Simulation summary

crystal, space group, functional, result
cubic terbium ruthenate, Fd3̄m, DFT-r2SCAN, total mag. moment w/o 4f contribution 0.00 μB per formula unit
orthorhombic Ho₃NiGe₂, Pnma, DFT-r2SCAN, total mag. moment w/o 4f contribution 0.81 μB per formula unit; magnetization excluding 4f moments 0.072 T; percent spin polarization at the Fermi level excluding 4f moments 2
monoclinic Cs₂Tm₂US₆, C2/m, r2SCAN+rVV10, total mag. moment w/o 4f contribution 0.00 μB per formula unit
tetragonal Sm₃Ga₂, I4/mcm, DFT-r2SCAN, total mag. moment w/o 4f contribution 0.00 μB per formula unit